Simulation summary

At the r2SCAN level, Ti4O7Te (Pmm2) (remark: doubtful: it includes the strain energy of another functional's geometry) shows a formation enthalpy of -2.9 eV per atom. According to PBE+U, TlMnF$_{4}$ (P$\bar{4}$3m, no. 215) has a maximum atom-resolved spin moment of 4.126 μ_B. In the lab, TlMnF4 (phase not stated) shows an ordered moment of 3.13 μB (for Mn, 1.34 K, neutron powder diffraction).